Relaxed structures from a DFT study of these cases:
- an O vacancy with 2 N in place of 2 O beside it near the interface of amorphous SiO2 on amorphous InGaZnO4 (model 2)
- an O vacancy near the interface of amorphous SiO2 on amorphous InGaZnO4 (model 2)

They can include metastable forms and reference structures, such as a clean host or a free molecule. Learned potentials proposed many of the starting structures, and made any amorphous part.

A periodic cell (Ga20In20N2O147Si35Zn20, charge +6), relaxed in HSE06:
244
Lattice="11 0 0 0 11 0 0 0 26.7144" pbc="T T T"
In 10.922 9.102 0.183
O 7.096 6.679 0.392
Zn 9.52 1.127 0.545
N 7.755 4.082 0.674
Zn 10.887 3.599 0.928
O 9.315 10.344 0.859
Ga 2.4 10.602 1.023
Zn 2.632 7.598 1.163
O 9.736 7.789 1.478
O 6.109 8.728 1.471
O 4.067 6.356 1.605
O 4.08 0.254 1.747
Zn 4.878 2.009 1.78
O 1.258 0.869 1.863
O 1.431 9.206 1.854
O 9.482 2.512 1.952
O 1.179 4.207 2.265
In 8.116 9.387 2.285
Zn 2.049 2.412 2.464
In 5.888 6.776 2.54
O 3.739 3.236 2.809
Zn 10.754 6.927 2.819
Zn 10.575 0.96 2.977
In 3.026 5.303 3.036
O 1.642 6.918 3.026
O 6.409 2.007 3.171
In 8.032 3.471 3.186
Ga 4.698 10.358 3.281
O 6.571 4.91 3.399
O 9.475 5.075 3.518
O 7.656 7.729 3.497
Ga 1.847 8.693 3.696
O 3.714 8.886 3.741
O 6.51 10.288 3.723
O 9.045 10.901 3.679
In 0.159 4.016 4.104
O 0.68 2.075 4.16
Zn 4.774 2.415 4.349
O 4.535 6.324 4.338
Ga 7.439 0.836 4.404
O 4.014 0.61 4.602
Ga 8.664 6.459 4.583
O 10.262 7.4 4.693
O 1.02 10.102 4.651
O 8.675 2.332 4.835
Zn 2.014 0.852 4.879
Ga 5.815 5.12 5.15
Zn 7.046 8.774 5.212
O 1.628 4.906 5.282
Zn 10.028 10.337 5.295
Ga 3.931 7.737 5.468
O 4.52 3.802 5.611
O 7.058 6.552 5.586
O 2.046 7.941 5.624
O 5.28 8.982 6.064
O 6.575 0.94 6.176
Ga 2.799 3.849 6.324
In 0.43 6.577 6.267
O 8.518 9.619 6.301
O 2.423 2.031 6.43
O 7.041 4.173 6.396
O 9.446 5.434 6.429
Ga 1.296 9.577 6.547
In 9.101 3.289 6.632
In 4.664 10.974 6.552
O 0.107 0.129 6.801
O 4.243 6.687 7.042
Ga 7.71 5.802 7.234
O 2.863 10.136 7.267
Zn 6.326 2.653 7.385
O 0.015 8.492 7.421
Ga 0.925 1.58 7.503
O 10.96 3.159 7.537
Zn 7.952 0.187 7.56
Zn 5.668 7.859 7.741
O 7.565 7.522 7.899
Ga 9.079 8.572 7.912
O 2.839 4.266 8.111
O 8.201 2.116 8.153
O 1.142 6.138 8.221
Ga 3.102 6.276 8.438
O 4.71 0.67 8.549
Zn 3.488 2.501 8.884
Zn 0.85 4.318 8.863
O 5.488 3.142 9.001
O 7.384 5.169 8.986
O 8.393 9.944 9.004
O 1.776 1.454 9.117
O 9.83 7.2 9.172
Ga 0.616 7.83 9.226
In 3.581 9.836 9.235
O 2.499 7.944 9.288
O 5.365 8.801 9.324
O 4.382 5.987 9.812
Ga 8.724 2.593 9.928
Ga 5.77 4.721 9.889
Ga 8.764 5.935 9.987
O 10.1 1.401 10.127
Zn 9.739 10.519 10.334
O 9.491 4.262 10.38
In 5.417 1.38 10.489
O 0.241 9.248 10.46
Ga 0.807 1.884 10.61
In 6.982 8.895 10.585
O 3.828 2.651 10.848
O 1.163 3.743 10.797
O 7.414 2.054 11.121
O 3.443 10.669 11.088
O 8.079 7.066 11.252
Ga 4.075 7.001 11.363
O 6.047 10.652 11.444
Ga 2.849 3.853 11.719
O 6.114 4.794 11.68
O 8.62 9.712 11.78
In 1.623 10.018 11.824
Zn 10.643 4.582 12.014
O 0.027 6.458 12.091
O 5.581 7.882 12.083
O 0.966 1.023 12.185
O 2.933 8.228 12.168
O 3.201 5.603 12.276
In 9.736 8.044 12.416
Zn 7.012 3.363 12.641
In 7.503 0.311 12.761
In 4.452 9.719 12.814
In 6.902 6.325 12.923
Zn 1.601 7.015 13.058
O 0.487 8.898 13.416
O 2.61 3.383 13.456
O 8.205 4.644 13.525
O 6.207 1.932 13.591
O 10.498 3.501 13.661
O 2.559 10.375 13.831
O 9.102 0.727 13.873
In 1.027 2.046 13.982
O 8.42 7.401 13.954
O 5.762 10.557 14.194
In 3.522 4.995 14.357
O 5.378 6.089 14.443
Si 9.277 4.061 14.621
Si 1.269 9.778 14.584
Si 5.684 1.051 14.867
O 2.197 6.496 14.948
O 0.271 0.002 14.988
Si 9.626 10.95 15.16
O 4.214 1.496 15.342
O 9.031 9.467 15.255
Si 8.281 8.064 15.436
O 8.487 2.964 15.481
O 4.107 8.118 15.594
O 9.891 5.103 15.7
Si 5.393 7.141 15.722
O 6.687 8.072 15.725
O 1.717 2.418 15.807
O 1.567 8.886 15.872
Si 2.599 7.663 16.033
O 6.717 1.155 16.105
O 3.903 3.959 16.226
Si 3.224 2.373 16.26
O 9.3 0.702 16.535
Si 8.129 1.808 16.549
O 8.953 7.287 16.652
O 5.196 6.166 16.994
Si 9.479 5.832 17.094
Si 4.765 4.687 17.465
O 2.62 7.241 17.57
O 6.051 3.797 17.73
O 3.265 1.935 17.792
O 8.325 5.042 17.895
O 8.137 2.388 18.043
O 10.694 6.063 18.114
O 0.852 0.736 18.306
Si 7.494 3.792 18.457
O 3.849 4.709 18.764
Si 2.082 1.686 18.859
O 9.834 9.714 18.994
Si 2.634 7.788 19.097
O 3.002 9.35 19.226
Si 10.867 10.952 19.34
O 1.459 3.081 19.379
Si 10.919 6.495 19.659
O 1.2 7.453 19.731
O 2.873 0.901 20.05
O 3.712 6.998 19.986
O 9.957 1.073 20.106
O 7.347 3.844 20.061
Si 3.857 5.425 20.216
O 9.712 7.376 20.3
Si 9.261 8.926 20.329
O 0.899 10.296 20.414
Si 2.493 10.367 20.384
O 0.141 5.129 20.508
Si 1.278 3.994 20.69
O 7.658 8.924 20.693
O 5.275 5.28 20.95
O 2.681 4.726 21.07
Si 6.438 4.256 21.295
O 7.68 0.465 21.519
Si 9.306 0.514 21.472
O 9.734 9.924 21.566
O 3.038 9.958 21.844
O 0.906 3.012 21.92
O 5.68 2.954 21.941
Si 7.216 9.942 21.89
O 5.631 9.856 22.073
O 7.389 4.982 22.391
O 9.832 1.41 22.692
Si 4.274 10.293 22.782
O 4.305 0.911 23.074
Si 0.068 2.338 23.083
Si 5.085 2.251 23.214
O 7.899 9.726 23.383
Si 7.401 5.736 23.782
O 7.307 7.32 23.878
O 1.05 1.45 24.027
O 10.444 3.505 24.016
O 4.103 3.433 24.144
O 4.111 9.623 24.229
O 0.465 5.946 24.294
O 6.197 2.334 24.445
O 8.809 5.459 24.543
Si 8.043 8.642 24.526
O 2.75 7.393 24.634
Si 10.321 4.891 24.728
O 6.23 5.069 24.729
Si 5.62 3.673 25.135
O 9.484 8.25 25.249
Si 1.669 6.4 25.283
Si 3.739 8.511 25.306
Si 1.072 1.331 25.624
Si 3.192 3.561 25.592
O 2.391 4.929 25.68
O 5.016 7.655 25.817
O 7.168 9.094 25.827
O 2.417 2.241 26.056
O 1.189 10.798 26.152
O 10.826 2.098 26.313
O 10.258 4.921 26.384
O 4.64 3.553 26.457
N 7.198 3.588 26.598
In 9.087 6.651 26.605
O 1.076 7.173 26.588
Si 6.285 8.063 26.699
O 3.192 9.162 26.683

A periodic cell (Ga20In20N2O147Si35Zn20, charge +5, net moment 1 μB), relaxed in HSE06:
244
Lattice="11 0 0 0 11 0 0 0 26.7144" pbc="T T T"
Si 6.228 8.114 0.022
N 6.803 3.293 0.297
In 10.906 9.076 0.252
O 7.016 6.716 0.442
Zn 9.471 1.123 0.587
N 7.61 3.955 0.805
Zn 10.793 3.663 0.904
O 9.314 10.336 0.886
Ga 2.441 10.618 1.117
Zn 2.63 7.596 1.163
O 9.709 7.755 1.505
O 6.062 8.775 1.51
O 4.063 6.373 1.626
O 4.176 0.268 1.681
Zn 5.113 1.986 1.689
Zn 2.27 2.555 1.846
O 1.406 9.241 1.882
O 9.566 2.49 2.003
O 1.202 4.157 2.194
O 1.51 0.9 2.293
In 8.122 9.389 2.326
In 5.893 6.776 2.543
O 3.866 3.274 2.625
Zn 10.74 6.858 2.826
O 1.636 6.91 2.986
Zn 10.568 1.031 3.062
In 8.042 3.489 3.133
In 3.05 5.305 3.074
O 6.453 1.992 3.166
Ga 4.735 10.337 3.222
O 6.636 4.961 3.444
O 9.541 5.068 3.493
O 7.656 7.722 3.501
Ga 1.83 8.676 3.702
O 3.704 8.898 3.715
O 6.527 10.279 3.734
O 9.038 10.908 3.696
In 0.22 3.916 4.027
Zn 4.746 2.421 4.221
O 4.564 6.343 4.343
Ga 7.422 0.849 4.418
O 4.026 0.609 4.505
Zn 2.006 0.899 4.47
O 0.362 2 4.544
Ga 8.664 6.432 4.573
O 10.262 7.381 4.691
O 1.01 10.088 4.658
O 8.561 2.362 4.835
O 1.711 4.869 5.161
Ga 5.837 5.132 5.167
Zn 7.047 8.774 5.216
Zn 10.03 10.393 5.312
O 4.534 3.791 5.507
Ga 3.944 7.756 5.456
O 7.082 6.581 5.616
O 2.055 7.916 5.597
O 5.272 9.009 6.061
O 6.548 0.917 6.192
Ga 2.832 3.79 6.245
In 0.447 6.547 6.223
O 2.492 1.963 6.3
O 8.523 9.604 6.305
O 7.023 4.197 6.422
O 9.452 5.416 6.425
In 4.577 0.026 6.489
Ga 1.28 9.587 6.524
In 9.146 3.272 6.586
O 0.067 0.071 6.878
O 4.279 6.687 7.02
Ga 7.729 5.794 7.248
Ga 0.971 1.565 7.345
O 2.86 10.079 7.26
Zn 6.361 2.63 7.354
O 0.03 8.448 7.405
Zn 7.944 0.166 7.548
O 0.01 3.152 7.47
Zn 5.699 7.877 7.709
Ga 9.105 8.557 7.897
O 2.884 4.23 8.031
O 7.587 7.507 7.952
O 8.236 2.107 8.125
O 1.181 6.105 8.161
Ga 3.136 6.236 8.392
O 4.692 0.638 8.528
Zn 3.509 2.477 8.843
Zn 0.913 4.273 8.796
O 1.771 1.494 9.018
O 5.521 3.099 8.986
O 7.407 5.144 8.999
O 8.397 9.921 8.999
O 9.866 7.168 9.184
Ga 0.647 7.8 9.192
In 3.596 9.798 9.205
O 2.532 7.877 9.309
O 5.354 8.727 9.342
O 4.387 5.923 9.788
Ga 8.726 2.569 9.91
Ga 5.791 4.68 9.878
Ga 8.789 5.909 9.991
O 10.099 1.381 10.134
Zn 9.765 10.492 10.301
O 9.476 4.229 10.413
O 0.285 9.251 10.402
In 5.409 1.347 10.46
Ga 0.821 1.873 10.534
In 7.006 8.86 10.554
O 3.832 2.641 10.815
O 1.171 3.739 10.753
O 7.416 2.02 11.108
O 3.46 10.655 11.053
Ga 4.07 7.001 11.295
O 8.095 7.039 11.257
O 6.059 10.619 11.413
Ga 2.853 3.852 11.676
O 6.123 4.76 11.674
O 8.641 9.685 11.761
In 1.634 10.018 11.791
Zn 10.651 4.548 12.011
O 0.993 1.032 12.13
O 0.023 6.427 12.112
O 5.583 7.851 12.055
O 2.942 8.223 12.148
O 3.202 5.603 12.24
In 9.734 8.015 12.425
Zn 7.028 3.335 12.629
In 7.513 0.291 12.72
In 4.464 9.694 12.777
In 6.898 6.301 12.907
Zn 1.618 7 13.023
O 2.61 3.381 13.416
O 0.486 8.898 13.38
O 6.219 1.903 13.578
O 8.191 4.617 13.556
O 10.491 3.482 13.677
O 2.554 10.377 13.802
O 9.075 0.668 13.89
In 1.039 2.031 13.942
O 8.416 7.375 13.961
O 5.756 10.527 14.168
In 3.529 4.985 14.321
O 5.375 6.083 14.425
Si 9.267 4.03 14.645
Si 1.265 9.773 14.552
Si 5.686 1.018 14.845
O 2.199 6.479 14.925
O 0.267 10.991 14.974
Si 9.623 10.909 15.175
O 4.217 1.471 15.32
O 9.079 9.405 15.302
Si 8.273 8.026 15.448
O 8.481 2.923 15.499
O 4.101 8.105 15.582
Si 5.39 7.133 15.704
O 6.673 8.082 15.702
O 1.728 2.408 15.768
O 9.867 5.054 15.751
O 1.561 8.872 15.834
Si 2.591 7.65 16.008
O 6.705 1.114 16.097
Si 3.233 2.36 16.231
O 3.929 3.939 16.19
O 9.287 0.663 16.547
Si 8.112 1.766 16.561
O 8.865 7.21 16.68
O 5.213 6.149 16.971
Si 9.439 5.78 17.145
Si 4.76 4.676 17.448
O 2.597 7.244 17.548
O 3.261 1.936 17.767
O 6.027 3.784 17.787
O 8.33 4.965 17.985
O 8.088 2.326 18.064
O 10.657 6.069 18.148
O 0.854 0.742 18.33
Si 7.463 3.725 18.53
O 3.787 4.734 18.704
Si 2.098 1.689 18.856
Si 2.625 7.8 19.073
O 9.855 9.733 19.059
O 2.995 9.361 19.193
O 1.478 3.086 19.378
Si 10.894 10.968 19.393
Si 10.918 6.498 19.689
O 1.201 7.456 19.723
O 3.715 7.015 19.948
O 2.91 0.905 20.03
O 7.305 3.726 20.136
O 10.007 1.093 20.18
Si 3.856 5.44 20.162
O 9.736 7.392 20.361
Si 9.298 8.947 20.404
O 0.943 10.312 20.447
Si 2.538 10.371 20.382
O 0.157 5.125 20.528
Si 1.306 3.995 20.695
O 5.301 5.29 20.823
O 7.7 8.965 20.766
O 2.701 4.748 21.047
Si 6.388 4.253 21.338
O 7.751 0.497 21.606
Si 9.374 0.533 21.557
O 9.798 9.941 21.635
O 3.112 9.944 21.82
O 0.967 2.991 21.918
Si 7.256 9.983 21.965
O 5.577 3.078 22.103
O 5.677 9.887 22.144
O 7.335 5.063 22.379
O 9.924 1.428 22.774
Si 4.301 10.36 22.798
O 4.29 0.959 23.021
Si 0.161 2.372 23.133
Si 4.819 2.405 23.329
O 7.947 9.733 23.446
Si 7.392 5.747 23.802
O 7.272 7.331 23.945
O 3.588 3.317 23.971
O 10.591 3.59 24.031
O 1.126 1.504 24.123
O 0.396 6.125 24.243
O 4.105 9.72 24.263
O 8.824 5.465 24.494
O 5.902 2.392 24.596
O 2.712 7.516 24.597
Si 8.023 8.644 24.589
Si 10.349 4.986 24.701
O 6.316 5.033 24.808
Si 1.62 6.525 25.231
O 9.442 8.229 25.326
Si 3.715 8.589 25.313
Si 3.092 3.691 25.464
Si 5.852 3.699 25.507
O 2.266 5.048 25.604
Si 1.066 1.434 25.72
O 4.978 7.708 25.825
O 7.135 9.128 25.871
O 10.74 2.12 26.336
O 2.301 2.456 26.257
O 4.474 3.807 26.34
O 10.283 5 26.359
O 1.219 10.953 26.356
O 1.067 7.268 26.572
In 8.993 6.612 26.654
O 3.164 9.193 26.709

A periodic cell (Ga20In20N2O147Si35Zn20, charge +3, net moment 1 μB), relaxed in HSE06:
244
Lattice="11 0 0 0 11 0 0 0 26.7144" pbc="T T T"
Si 6.347 8.194 0.019
N 7.497 2.81 0.126
O 3.208 8.891 0.136
Zn 9.049 1.536 0.328
In 8.51 5.776 0.301
In 10.834 8.6 0.278
O 6.719 6.718 0.632
Zn 0.022 3.555 0.8
N 7.338 3.895 0.93
Ga 2.319 10.348 1.123
O 9.319 10.703 1.056
Zn 2.745 7.291 1.201
O 9.745 7.103 1.291
Zn 5.336 4.495 1.421
O 5.999 9.011 1.391
Zn 2.966 1.966 1.564
O 3.892 0.196 1.65
O 4.185 6.099 1.745
O 1.071 9.181 1.887
O 9.76 2.62 2.129
O 1.427 0.922 2.24
O 3.858 3.426 2.334
O 0.973 4.412 2.274
In 7.861 9.905 2.286
Zn 10.479 0.702 2.389
Zn 10.996 6.261 2.528
In 5.83 7.161 2.641
O 1.817 6.909 2.948
In 7.959 3.637 3.039
Ga 4.564 10.543 3.238
In 2.889 5.125 3.264
O 6.411 5.133 3.285
O 7.715 8.078 3.3
O 6.518 2.197 3.394
O 9.397 5.129 3.488
O 8.926 0.202 3.73
Ga 1.587 8.601 3.735
O 6.365 10.489 3.73
In 10.899 3.5 3.849
O 3.488 9.126 3.774
Zn 4.734 2.601 3.904
Zn 1.9 0.785 4.179
Ga 8.769 6.783 4.192
O 3.885 0.865 4.443
O 4.707 6.828 4.393
Ga 7.426 1.097 4.541
O 10.491 7.339 4.47
O 0.882 10.087 4.654
O 0.439 1.851 4.876
O 8.724 2.653 4.952
O 4.105 4.198 4.954
Ga 5.707 5.399 5.035
Zn 7.03 9.007 5.147
Zn 10.176 0.166 5.232
O 1.404 4.732 5.15
O 7.379 6.839 5.429
Ga 3.882 8.089 5.503
O 1.966 7.944 5.637
In 0.373 6.455 6.149
O 5.274 9.297 6.084
O 6.462 1.199 6.226
Ga 2.715 3.873 6.198
O 8.447 10.015 6.173
O 6.627 4.582 6.381
In 4.426 0.33 6.471
Ga 1.16 9.582 6.496
O 2.833 2.064 6.658
In 9.456 3.322 6.731
O 9.527 5.393 6.783
O 0.091 0.113 6.993
O 4.298 6.951 7.01
Ga 7.761 5.954 7.094
O 2.784 10.146 7.189
Zn 6.43 2.927 7.314
Ga 1.173 1.505 7.422
O 10.838 8.455 7.414
Zn 7.744 0.395 7.564
O 0.259 3.119 7.629
Zn 5.797 8.075 7.649
Ga 9.025 8.957 7.599
O 2.957 4.432 7.948
O 7.745 7.668 7.891
O 8.233 2.319 8.129
O 1.168 6.225 8.109
Ga 3.159 6.393 8.335
O 4.739 0.613 8.558
Zn 3.535 2.606 8.76
Zn 1.023 4.43 8.828
O 7.349 5.318 8.904
O 8.335 10.112 8.92
O 5.522 3.171 8.962
O 1.884 1.425 9.132
In 3.579 9.855 9.149
Ga 0.615 7.886 9.161
O 2.512 7.976 9.277
O 5.348 8.749 9.339
Ga 5.772 4.777 9.831
O 4.336 5.992 9.79
O 10.104 7.151 9.885
Ga 8.673 2.621 9.952
Ga 8.736 5.955 9.952
O 10.067 1.462 10.135
O 0.391 9.499 10.209
Zn 9.767 10.551 10.209
In 5.324 1.341 10.473
Ga 0.803 1.919 10.504
O 9.338 4.269 10.489
In 6.984 8.903 10.535
O 1.145 3.793 10.746
O 3.827 2.729 10.775
O 7.357 2.019 11.116
O 3.499 10.669 11.059
O 7.921 7.051 11.215
Ga 4.011 7.033 11.308
O 6.055 10.633 11.442
O 6.076 4.79 11.646
Ga 2.825 3.885 11.676
O 8.665 9.699 11.671
In 1.626 10.08 11.749
Zn 10.583 4.553 12.002
O 0.972 1.084 12.112
O 5.495 7.887 12.103
O 2.858 8.241 12.15
In 9.708 7.936 12.221
O 3.182 5.62 12.269
O 10.952 6.334 12.489
Zn 6.944 3.359 12.61
In 7.527 0.315 12.684
In 4.439 9.71 12.783
In 6.828 6.333 12.901
Zn 1.587 7.034 13.092
O 0.417 8.963 13.3
O 2.582 3.375 13.412
O 6.19 1.908 13.596
O 8.109 4.637 13.567
O 10.395 3.435 13.661
O 2.502 10.41 13.795
O 9.037 0.707 13.903
In 0.978 2.044 13.919
O 8.344 7.462 13.889
O 5.727 10.522 14.201
In 3.493 4.965 14.333
O 5.328 6.063 14.461
Si 1.198 9.781 14.5
Si 9.197 4.026 14.624
Si 5.655 1.016 14.853
O 2.197 6.457 14.973
O 0.208 10.984 15
Si 9.564 10.943 15.196
O 4.167 1.445 15.316
O 8.956 9.472 15.338
Si 8.247 8.04 15.4
O 8.381 2.957 15.505
O 1.663 2.402 15.749
O 9.844 5.016 15.738
O 4.08 8.096 15.671
Si 5.35 7.092 15.752
O 6.663 7.993 15.775
O 1.518 8.855 15.769
Si 2.549 7.653 16.032
O 6.637 1.15 16.141
Si 3.162 2.308 16.223
O 3.88 3.876 16.221
O 9.231 0.725 16.563
Si 8.044 1.817 16.589
O 8.966 7.245 16.589
O 5.129 6.095 17.009
Si 9.38 5.778 17.091
Si 4.644 4.638 17.497
O 2.47 7.254 17.575
O 3.126 1.802 17.738
O 8.138 5.054 17.834
O 5.884 3.771 17.979
O 8.03 2.42 18.088
O 10.533 5.935 18.197
O 0.673 0.675 18.45
Si 7.395 3.823 18.557
O 3.583 4.722 18.682
Si 1.979 1.603 18.853
Si 2.472 7.735 19.119
O 9.819 9.602 19.177
O 1.39 3.03 19.321
O 2.803 9.301 19.252
Si 10.759 10.898 19.552
Si 10.795 6.351 19.738
O 1.058 7.34 19.765
O 2.824 0.848 20.024
O 3.562 6.945 19.997
O 7.397 3.981 20.173
Si 3.697 5.358 20.169
O 9.765 0.906 20.375
O 9.609 7.235 20.419
Si 2.441 10.337 20.448
Si 9.223 8.804 20.49
O 0.044 4.973 20.569
O 0.85 10.339 20.622
Si 1.203 3.845 20.696
O 5.147 5.154 20.775
O 7.612 8.876 20.773
O 2.574 4.634 21.069
Si 6.397 4.391 21.374
Si 9.313 0.313 21.822
O 0.916 2.712 21.815
O 9.741 9.716 21.776
O 3.095 9.889 21.835
O 7.71 0.194 22.099
O 5.872 3.074 22.156
Si 7.185 9.636 22.154
O 7.058 5.449 22.429
O 5.606 9.55 22.37
O 4.497 0.868 22.786
Si 4.26 10.276 22.852
O 9.984 1.256 22.952
Si 0.34 2.114 23.178
Si 5.077 2.252 23.274
O 7.848 8.934 23.459
O 9.278 4.867 23.567
Si 7.805 5.425 23.833
O 3.841 3.133 23.918
O 1.305 1.178 24.091
O 0.207 3.365 24.18
O 0.624 5.928 24.303
O 3.839 9.838 24.354
O 6.119 2.011 24.526
Si 10.542 4.754 24.551
O 2.885 7.374 24.662
O 8.088 6.745 24.778
Si 8.486 8.381 24.795
O 6.963 4.515 24.883
O 10.018 8.609 25.141
Si 1.855 6.296 25.282
Si 3.744 8.577 25.35
Si 3.423 3.491 25.427
Si 6.366 3.19 25.58
O 2.656 4.883 25.599
O 5.246 8.01 25.59
Si 1.23 1.259 25.71
O 10.07 4.701 26.124
O 7.646 8.909 26.097
O 2.536 2.295 26.18
O 4.88 3.564 26.239
O 1.434 10.794 26.298
O 10.924 1.933 26.403
O 1.274 6.892 26.665

A periodic cell (Ga20In20O150Si35Zn20), relaxed in r2SCAN:
245
Lattice="11 0 0 0 11 0 0 0 26.7144" pbc="T T T"
In 0.006 9.026 0.07
O 7.013 1.477 0.174
In 8.444 5.851 0.167
O 3.537 9.047 0.155
Zn 9.045 1.193 0.281
O 7.296 3.973 0.53
Zn 10.741 3.553 0.648
O 6.664 6.923 0.696
O 6.783 9.513 0.882
Zn 5.904 0.209 0.988
O 9.765 10.555 0.994
Ga 2.557 10.509 1.121
Zn 2.635 7.553 1.243
O 9.729 7.801 1.278
O 3.904 6.236 1.716
O 4.237 0.055 1.805
Zn 2.348 2.537 1.766
O 1.48 9.155 1.843
O 9.573 2.445 1.862
O 1.028 4.057 2.069
O 1.628 0.828 2.187
O 9.042 5.367 2.192
In 8.482 9.258 2.227
Zn 10.573 0.72 2.483
Zn 10.598 6.609 2.513
In 5.697 6.655 2.549
In 7.896 3.494 2.602
O 3.533 3.325 2.99
O 1.437 6.827 3.006
In 2.792 5.232 3.215
O 7.43 7.697 3.33
O 6.617 2.023 3.381
O 6.665 5.013 3.545
Ga 4.583 10.274 3.468
O 8.946 10.847 3.526
Ga 1.68 8.563 3.675
In 10.979 3.582 3.799
O 3.582 8.757 3.781
O 6.375 10.233 3.778
Zn 4.822 2.388 4.021
Ga 8.337 6.064 4.059
Zn 1.92 0.799 4.273
O 0.179 1.621 4.308
Ga 7.391 0.705 4.444
O 4.432 6.236 4.439
O 3.858 0.614 4.516
O 9.114 4.116 4.501
O 9.998 6.814 4.492
O 0.93 9.968 4.639
Zn 6.953 8.691 5.048
O 1.501 4.618 5.11
Zn 10.053 0.056 5.181
Ga 5.741 5.083 5.258
Ga 3.81 7.696 5.508
O 4.54 3.622 5.615
O 7.06 6.598 5.641
O 1.869 7.739 5.633
O 8.653 1.396 5.679
O 5.15 8.975 6.03
O 8.364 9.653 6.025
Ga 2.748 3.608 6.131
In 0.208 6.323 6.132
O 6.188 0.967 6.263
O 2.401 1.791 6.346
O 6.979 4.223 6.447
In 4.33 0.059 6.525
In 9.052 3.295 6.509
Ga 1.095 9.432 6.469
O 10.992 10.924 6.948
O 4.262 6.653 7.073
O 9.533 5.356 7.19
Ga 7.735 5.838 7.236
Zn 7.883 0.422 7.301
Zn 6.146 2.679 7.285
O 2.705 9.873 7.262
Ga 0.894 1.43 7.403
O 10.797 8.29 7.429
O 10.931 2.999 7.467
Ga 8.971 8.837 7.525
Zn 5.763 7.888 7.587
O 2.744 4.142 7.934
O 1.164 6.141 8.132
O 7.748 7.567 8.103
O 8.049 2.28 8.178
Ga 3.086 6.074 8.344
O 4.426 0.62 8.604
Zn 0.728 4.295 8.635
Zn 3.37 2.459 8.834
O 8.348 10.109 8.779
O 5.394 3.064 9.016
O 7.208 5.254 9.004
O 1.671 1.401 9.087
Ga 0.619 7.759 9.185
O 5.301 8.736 9.204
In 3.475 9.75 9.201
O 2.564 7.735 9.542
O 4.194 5.753 9.828
Ga 8.58 2.616 9.885
Ga 5.685 4.649 9.899
Ga 8.69 5.939 9.903
Zn 9.8 10.511 10.02
O 10.163 7.051 10.051
O 0.452 9.478 10.085
O 9.959 1.434 10.172
In 7 8.906 10.325
In 5.256 1.321 10.464
Ga 0.681 1.943 10.511
O 9.255 4.253 10.509
O 1.025 3.812 10.7
O 3.647 2.616 10.832
O 7.303 2.033 11.13
Ga 3.727 7.09 11.134
O 3.443 10.621 11.088
O 7.852 7.058 11.155
O 6.036 10.574 11.366
O 8.686 9.696 11.534
Ga 2.721 3.924 11.613
O 5.954 4.703 11.726
In 1.538 10.091 11.761
O 5.312 7.835 11.935
Zn 10.521 4.571 11.978
O 0.891 1.092 12.107
O 2.989 5.678 12.22
In 9.644 7.908 12.18
O 2.718 8.269 12.274
In 7.563 0.322 12.516
Zn 6.972 3.353 12.652
O 10.825 6.294 12.7
In 6.696 6.368 12.789
In 4.395 9.646 12.762
Zn 1.478 7.038 13.156
O 0.292 9.029 13.311
O 2.53 3.419 13.381
O 6.178 1.857 13.534
O 8.08 4.692 13.587
O 10.351 3.428 13.663
O 8.206 7.523 13.819
O 2.413 10.491 13.817
O 8.956 0.696 13.882
In 0.965 2.052 13.914
O 5.616 10.485 14.2
In 3.443 5.041 14.252
O 5.269 6.155 14.413
Si 1.117 9.831 14.497
Si 9.177 4.059 14.628
Si 5.608 0.998 14.789
O 0.148 0.047 15.019
O 2.154 6.48 15.066
Si 9.505 10.952 15.172
O 4.14 1.522 15.25
Si 8.175 8.061 15.343
O 8.969 9.453 15.337
O 8.326 2.992 15.5
O 4.023 8.199 15.589
O 1.648 2.489 15.745
Si 5.296 7.198 15.689
O 6.597 8.115 15.74
O 9.868 5.001 15.776
O 1.43 8.89 15.764
Si 2.518 7.739 16.045
O 6.578 1.144 16.095
Si 3.168 2.414 16.164
O 3.89 3.98 16.164
O 9.162 0.729 16.539
O 8.838 7.201 16.521
Si 7.977 1.823 16.551
O 5.113 6.213 16.963
Si 9.401 5.814 17.104
Si 4.667 4.738 17.44
O 2.563 7.492 17.626
O 3.175 1.961 17.698
O 5.93 3.878 17.879
O 8.256 5.029 17.932
O 7.966 2.387 18.063
O 10.558 6.17 18.177
O 0.755 0.792 18.418
Si 7.405 3.812 18.557
O 3.65 4.83 18.665
Si 2.023 1.779 18.811
Si 2.584 7.916 19.191
O 1.403 3.192 19.289
O 9.867 9.785 19.267
O 3.001 9.456 19.44
Si 10.864 0.055 19.574
Si 10.862 6.554 19.732
O 1.136 7.54 19.774
O 2.898 1.082 19.985
O 3.655 7.047 20.013
O 7.372 3.872 20.165
Si 3.811 5.457 20.162
O 9.95 1.147 20.369
O 9.695 7.436 20.45
O 0.14 5.159 20.528
Si 2.571 10.596 20.524
Si 9.296 9 20.618
O 0.974 10.493 20.626
Si 1.27 4 20.688
O 5.274 5.258 20.742
O 2.671 4.745 21.047
O 7.705 9.065 20.981
Si 6.494 4.454 21.405
Si 9.408 0.602 21.808
O 1.001 2.88 21.822
O 9.837 9.99 21.844
O 7.785 0.557 21.894
O 3.213 10.47 21.97
Si 7.253 10.033 22.238
O 5.847 3.248 22.26
O 7.337 5.462 22.309
O 5.664 9.889 22.346
O 10.052 1.523 22.963
Si 4.402 10.617 23.033
Si 0.47 2.276 23.218
O 4.87 1.113 23.404
O 9.631 5.008 23.428
O 8.801 7.423 23.374
Si 5.306 2.64 23.637
Si 8.267 5.893 23.563
O 7.872 9.768 23.72
O 1.391 1.231 24.067
O 3.957 3.375 24.214
O 0.466 3.487 24.268
O 0.959 6.007 24.283
Si 8.883 8.684 24.392
O 3.856 9.93 24.378
Si 10.784 4.911 24.53
O 6.472 2.835 24.759
O 3.235 7.352 24.805
O 10.332 9.165 24.84
O 7.599 5.665 24.984
Si 2.07 6.386 25.396
O 5.591 8.37 25.411
Si 4.001 8.674 25.373
Si 1.223 1.285 25.697
Si 3.483 3.541 25.752
O 8.166 8.226 25.801
O 2.762 4.974 25.938
O 10.256 4.94 26.083
O 10.811 1.857 26.25
O 2.408 2.372 26.291
O 1.543 10.818 26.291
Si 6.405 2.942 26.383
Si 6.727 8.28 26.527
O 1.308 7.175 26.582
O 4.796 3.212 26.689
